Simulation summary

We ran HSE06 on O on N's site next to a vacancy of Ga in wurtzite GaN [P63mc] (charge +1, spin 3/2, about Cs symmetry, nucleus: Ga with 4 N at 1.93 to 1.95 Å, 1.94 Å from the atom with the most spin, mean of 2 alike) (remark: a state with opposed spins is lower; the ground state is unsure; the isotropic part lacks core polarization) and found that its principal ⁶⁹Ga hyperfine value (smallest in size) is -33.3 MHz, its principal ⁶⁹Ga hyperfine value (middle in size) is -33.9 MHz and its principal ⁶⁹Ga hyperfine value (largest in size) is -34.6 MHz.

We ran HSE06 on a vacancy of O in rutile SnO2 [P42/mnm] (charge +1, spin 1/2, about C2v symmetry, nucleus: Sn with 6 O at 2.05 to 2.08 Å, 3.78 Å from the atom with the most spin, mean of 2 alike) (remark: the isotropic part lacks core polarization) and found that its isotropic ¹¹⁹Sn hyperfine coupling a is -174 MHz and its axial ¹¹⁹Sn hyperfine coupling b (A∥ = a + 2b) is -0.15 MHz.

We ran ωB97M-V//ωB97X-D3(BJ) on the gas-phase ion-pair formation e⁻ + MoCl4(OMe) → MoCl3(OMe)⁺ + Cl⁻ + e⁻ (remark: not checked against measurements) and found that its thermochemical threshold energy at 0 K is 6.85 eV.

When substitutional germanium (Ge_Si) in Si-I is calculated with r²SCAN with HSE06 band edges, the only stable charge is 0.00 e.

We ran optB88-vdW//rev-vdW-DF2 on the decomposition of surface-bound HCOOH to surface-bound HCOO and hydrogen adatom on Cu(111) (remark: the same calculation in rev-vdW-DF2 missed its lab check) and found that its activation barrier from the adsorbed reactant is 0.63 eV and its energy of the transition state relative to the gas-phase reactant is 0.16 eV.

When a Ga atom (neighbours O at 1.79, 1.82 and 1.84 Å; nearest metal Ga at 2.90 Å; 2.04 Å from the defect) at an O vacancy (charge +1; the missing O was bonded to 2 Ga and 1 Zn; nearest metals Ga at 1.6 Å, Ga at 2.0 Å, Zn at 2.3 Å, Zn at 3.5 Å and Ga at 3.6 Å) in amorphous mixed oxide of indium, gallium and zinc in the atomic proportions 1:1:2 is calculated with LAK on r²SCAN geometries (remark: a learned potential made the glass; this form is never the stable one in HSE06), the net s spin on the atom (in its PAW sphere) is 0.007 electrons, the net p spin on the atom (in its PAW sphere) is 0.028 electrons and the net d spin on the atom (in its PAW sphere) is 0.013 electrons.

We ran rev-vdW-DF2 on SiH3Cl* dissociation to SiH2Cl* + H* on Ni-terminated δ-Ni2Si(100) (cell axes ordered b < a < c) (remark: this method missed its lab check; it probably has a faster way to split) and found that its activation barrier from the adsorbed reactant is 0.04 eV and its energy of the transition state relative to the gas-phase reactant is -1.80 eV.

We ran r²SCAN with HSE06 band edges on a chromium interstitial defect (Cr_i) in corundum-type Ga2O3 (remark: a lower state may be missing; an unsure finite-size correction; such peaks were too low in GaN) and found that its emission peak if radiative (hole capture at charge +2) is 2.59 eV.

We ran r²SCAN on the Σ11 (332)[1-10] symmetric tilt grain boundary in bcc Ta and found that its shortest Ta-Ta distance is 2.62 Å.

We ran r²SCAN+rVV10 on the reaction Si-Si + HF → Si-F + H-Si of one molecule with one Si-Si bond in H12Si108 model of a-Si:H with 10% H (at one 2.43 Å bond picked for a low product, with the attacked Si bonded to 4 Si, and the leaving Si to 4 Si at angles of 62°, 91° and 119° to the bond, with the molecule beside it, before it reacts) (remark: a learned potential made the glass) and found that its Bader charge of the attacked Si is -0.21 e, its Bader charge of the leaving Si is -0.11 e, its Bader charge of the molecule's F is -0.80 e and its Bader charge of the transferred H is 0.59 e.

We ran PBEsol on LuNi4As2 [P42/mnm] (r2SCAN structure) and found that its ballistic conductance per area (across the (001) plane) is 0.562 ×10¹⁵ S/m², its ballistic conductance per area (across the (100) plane) is 0.340 ×10¹⁵ S/m², its ballistic conductance per area (across the (110) plane) is 0.353 ×10¹⁵ S/m², its ballistic conductance per area (across the (101) plane) is 0.527 ×10¹⁵ S/m² and its ballistic conductance per area (across the (111) plane) is 0.503 ×10¹⁵ S/m².

When the gas-phase reaction between TiCl4 and SiCl2 yielding the insertion product Ti(SiCl3)Cl3 is calculated with PBE0-D3(BJ)//ωB97X-D3(BJ) (remark: the same calculation in ωB97M-V missed its lab check on transition metals' reaction enthalpies), the reaction enthalpy at 298 K is -90.4 kJ/mol.

We ran rev-vdW-DF2 on the reaction Ir(EtCp)(cod)* → Ir(cod)* + (EtCp)* on Ir(111) (cod: 1,5-cyclooctadiene) (remark: this method missed its lab check; the saddle is mainly another motion than the bond's breaking) and found that its activation barrier from the adsorbed reactant is 0.93 eV and its energy of the transition state relative to the gas-phase reactant is -0.40 eV.

When an O atom (bonded to 4 In; 3.84 Å from the defect) at interstitial H (charge +1; as a hydroxyl; nearest metals In at 2.5 Å, In at 2.7 Å, Zn at 2.8 Å, In at 2.9 Å and In at 3.0 Å) in amorphous mixed oxide of indium, gallium and zinc in the atomic proportions 5:1:3 is calculated with r²SCAN (remark: not checked against measurements; a learned potential made the glass; without the cell's charged background, about 0.2 eV higher per unit of positive charge; with the core hole its sign may differ), the initial-state O 1s binding-energy shift (relative to its element's mean in the defect-free film) is 0.51 eV and the initial-state O 1s binding-energy shift (relative to the same atom without the defect) is -0.01 eV.

When a free-standing (001) film of 5 cation layers cut from polar orthorhombic (Pca21) HfO2 (polar axis c, bare, faces named by its polarization as cut) is calculated with one-shot HSE06 on r²SCAN+rVV10 orbitals and geometries (remark: not checked against measurements; the film left that phase as it relaxed, and what it became depends on the search; the k-mesh can miss a band edge), the ionisation energy (polarization's positive face) is 8.23 eV, the ionisation energy (polarization's negative face) is 8.25 eV, the electron affinity (polarization's positive face) is 2.82 eV, the electron affinity (polarization's negative face) is 2.85 eV and the theoretical band gap (counting any surface states) is 5.41 eV.

When coherently strained Cu on Re(0001) (3 monolayers) is calculated with r²SCAN+rVV10, the work function is 4.56 eV, the shortest distance from the first layer to substrate Re is 2.66 Å, the Bader charge per atom of the first layer is -0.02 e, the magnitude of the top layer's Hirshfeld spin moment per atom is 0.00 μB and the top layer's d-band centre relative to the Fermi level is -2.28 eV.